Calculated properties

Calculations on BiSbO₃ (C2/c, No. 15) with r2SCAN meta-GGA yield a Sb–O nearest-neighbor distance of 1.97 Å and a Bi–O nearest-neighbor distance of 2.28 Å. Calculations on Ga₂Pd₇Y (I4/mmm, No. 139) with r2SCAN meta-GGA yield a Pd–Ga nearest-neighbor distance of 2.51 Å and an Y–Pd nearest-neighbor distance of 2.89 Å. With r2SCAN meta-GGA, we obtain for YAg2CuF8 (P-1) a Cu–F nearest-neighbor distance of 1.87 Å, an Y–F nearest-neighbor distance of 2.21 Å and an Ag–F nearest-neighbor distance of 2.23 Å. Calculations on CuRhSrSi₂ (I4̄m2, No. 119) with r2SCAN meta-GGA yield a Cu–Si nearest-neighbor distance of 2.41 Å, a Rh–Si nearest-neighbor distance of 2.41 Å and a Sr–Si nearest-neighbor distance of 3.23 Å. Calculations on YB₂C (P4₂/mbc, No. 135) with r2SCAN meta-GGA yield a B–C nearest-neighbor distance of 1.60 Å and an Y–C nearest-neighbor distance of 2.60 Å. With r2SCAN meta-GGA, we obtain for TlLi₄F₇ (F4̄3m, No. 216) a Li–F nearest-neighbor distance of 1.84 Å and a Tl–F nearest-neighbor distance of 2.18 Å. With r2SCAN meta-GGA, we obtain for Nb₅RaO₈ (P4/m, No. 83) a Nb–O nearest-neighbor distance of 2.07 Å and a Ra–O nearest-neighbor distance of 2.93 Å. With r2SCAN meta-GGA, we obtain for Au₂Ag₃Pd₃ (Immm, No. 71) a Pd–Ag nearest-neighbor distance of 2.80 Å and a Pd–Au nearest-neighbor distance of 2.83 Å. With r2SCAN meta-GGA, we obtain for AgPbPuO5 (C2/c) a Pu–O nearest-neighbor distance of 1.82 Å, an Ag–O nearest-neighbor distance of 2.14 Å and a Pb–O nearest-neighbor distance of 2.37 Å. Calculations on GdRuO4 (P-1) with r2SCAN meta-GGA yield a Ru–O nearest-neighbor distance of 1.87 Å and a Gd–O nearest-neighbor distance of 2.23 Å. Calculations on LaMoFe11 (Imm2) with r2SCAN meta-GGA yield a distance between nearest iron atoms of 2.38 Å, a Mo–Fe nearest-neighbor distance of 2.40 Å and a La–Fe nearest-neighbor distance of 3.07 Å. With r2SCAN meta-GGA, we obtain for BaPd6Sn4 (P-6m2) a Pd–Sn nearest-neighbor distance of 2.69 Å and a Ba–Sn nearest-neighbor distance of 3.42 Å.